The Pd_i defect in CuAu-ordered GaAlAs2 (ordered phase of the alloy) was studied in DFT-r2SCAN, where its Bader charge of the Pd atom (defect charge +1) equals -0.27 e and its Bader charge of the Pd atom (defect charge 0) equals -0.49 e.
The Pd_i defect in fluorite CeO2 was studied in DFT-r2SCAN (remark: this charge state isn't settled), where its Bader charge of the Pd atom (defect charge +6) equals 1.35 e.